We ran r2SCAN on Co4 Fe4 Ni5 (space group I4/m) and found that its density of states within about 0.4 eV of the Fermi energy is 0.650 states/eV per atom, its spin polarization P close to the Fermi level is -59.72 % and its largest local spin magnetic moment μ_spin is 3.060 μ_B. When Ir1 Mn1 P2 Sr1(100) (space group I-4m2) (t_film = 3.9 Å) is calculated with r²SCAN+SOC (remark: doubtful: it includes the strain energy of another functional's geometry), the γ_surf is 0.87 J/m2. When a neutral interstitial oxygen atom in Al3 Ge1 Pd3 Pt1 (space group R3) (32-atom supercell) is calculated with r2SCAN, the maximum host-atom displacement is 0.434 angstrom. We ran r2SCAN on V3Al2C (space group P4132) and found that its density of states within about 0.4 eV of the Fermi energy is 0.490 states/eV per atom. We ran HISS+SOC on a neutral missing tungsten atom (site 3 of 3) in Mo1 Se7 Te1 W3 (space group Pm) (24-atom supercell) and found that its theoretical maximum gap around the Fermi energy is 0.232 eV and its theoretical E_LUMO − E_HOMO is 0.232 eV. We ran PBEsol on CaMgIn (space group P4/nmm) and found that its theoretical band gap is 0.00 eV. We ran r²SCAN+rVV10 on a sheet of Bi4 Ge1 Sn1 Te8 (space group P2/m) (layer count 1) and found that its VBM depth below vacuum is 5.08 eV. We ran HSE06 on Al1 Ir1 Li1 Nb1(110) (space group F-43m) (t_film = 10.8 Å) and found that its theoretical band gap is 0.00 eV.